First-principles data

[r2SCAN+D4] PCl4Br (P1): net magnetic moment μ = 0.0 μB per atom
[r2SCAN+U] cobalt tetrafluoride (R-3): net magnetic moment μ = 0.0 μB per atom
[DFT-PBE] SnAg2SeS2 (Cc): net magnetic moment μ = 0.0 μB per atom
[DFT-PBE] B2 indium arsenide: net magnetic moment μ = 0.0 μB per atom
[DFT-r2SCAN] PdSr2 (Fm-3m): net magnetic moment μ = 0.0 μB per atom
[DFT-PBE] AlSnO2N (Cc): net magnetic moment μ = 0.0 μB per atom
[DFT-r2SCAN] LaZnNTe (P4/nmm) (remark: the magnetic order is undecided): net magnetic moment μ = 0.0 μB per atom
[r2SCAN+rVV10] Ac2MgSb4 (P-4m2): net magnetic moment μ = 0.0 μB per atom
[DFT-PBE] Al2TiSi (P4/nmm): net magnetic moment μ = 0.0 μB per atom
[r2SCAN+rVV10] europium(II) chloride (P-62m): net magnetic moment μ = 2.3 μB per atom
[DFT-r2SCAN] NiCs2As4 (Cccm): net magnetic moment μ = 0.0 μB per atom
[DFT-r2SCAN] Na4CuTeO6 (C2/m): net magnetic moment μ = 0.0 μB per atom
[DFT-r2SCAN] NiRbCsAs2 (Cmcm): net magnetic moment μ = 0.0 μB per atom
[r2SCAN+rVV10] AgCs2ICl6 (I4/mmm): net magnetic moment μ = 0.0 μB per atom
[DFT-r2SCAN] L12 NbZn3 (Pm-3m): net magnetic moment μ = 0.0 μB per atom
[r2SCAN+rVV10] NdC4SeI (P-3m1) (remark: 4f moments left out): net magnetic moment μ = 0.0 μB per atom
[r2SCAN+rVV10] Zn(OH)2·H2O (Fdd2): net magnetic moment μ = 0.0 μB per atom
[DFT-r2SCAN] Cr4Fe9Mg3O24 (P1): net magnetic moment μ = 0.0 μB per atom
[r2SCAN+rVV10] Mg2PbCl6 (P-31m): net magnetic moment μ = 0.0 μB per atom
[DFT-HSE06] UNiBa2O6 (Fm-3m): net magnetic moment μ = 0.0 μB per atom
[DFT-r2SCAN] Be2Os2RuV3 (C2): net magnetic moment μ = 0.0 μB per atom
[DFT-r2SCAN] W6VTa2As (P4/nmm): net magnetic moment μ = 0.0 μB per atom
[DFT-r2SCAN] Ga3Zr5Li (P63/mcm): net magnetic moment μ = 0.0 μB per atom
[r2SCAN+U] Mn2CoHF5 (P2/m) (remark: the magnetic order is undecided): net magnetic moment μ = 0.8 μB per atom
[DFT-r2SCAN] Li5CSe2 (I4/m): net magnetic moment μ = 0.0 μB per atom
[DFT-PBE] Sn2PtPd3Tm2 (R3m) (remark: 4f moments left out): net magnetic moment μ = 0.0 μB per atom
[DFT-PBEsol] Al4Pt4Y (P63/mmc): net magnetic moment μ = 0.0 μB per atom
[DFT-r2SCAN] KRuF6 (R-3): net magnetic moment μ = 0.0 μB per atom
[r2SCAN+rVV10] In2Ba3O5Cl2 (I4/mmm): net magnetic moment μ = 0.0 μB per atom
[r2SCAN+U] K2Fe6O11 (P1): net magnetic moment μ = 0.0 μB per atom
[r2SCAN+U] Ti2GdLiO6 (P21/m) (remark: the magnetic order is undecided): net magnetic moment μ = 0.0 μB per atom
[DFT-PBEsol] Zr2O (P-3m1): net magnetic moment μ = 0.0 μB per atom